Q: What does rev-vdW-DF2 give for Ni(tmeda)(CH3)Cl adsorbed on Al-terminated Ni2Al3(10-11) (tmeda: tetramethylethylenediamine) (remark: a bond is so stretched that an adsorbate may be little more than its pieces)?
A: The shortest adsorbate-to-substrate Ni–Al bond distance is 2.35 angstrom, the shortest adsorbate-to-substrate C–Al bond distance is 2.06 angstrom, the shortest adsorbate-to-substrate N–Al bond distance is 2.27 angstrom, the shortest adsorbate-to-substrate Cl–Al bond distance is 2.39 angstrom, the Ni-N bond length of the adsorbed species is 2.22 angstrom and the longest C–N bond in the adsorbed species is 1.50 angstrom.

Task: estimate the rev-vdW-DF2 result for NiCl$_2$(ads) on (Al,Ni)-terminated NiAl(110) with C$_2$H$_5$(ads) already present at 5.3 nm⁻² (A = 0.94 nm²) (remark: the layer rearranges into a lower form than its reference).
Answer: shortest adsorbate-to-substrate Ni–Al bond distance 2.32 angstrom, shortest Ni(adsorbate)–Ni(surface) bond length 2.58 angstrom, shortest adsorbate-to-substrate Cl–Ni bond distance 2.36 angstrom and Ni-Cl bond length of the adsorbed species 2.14 angstrom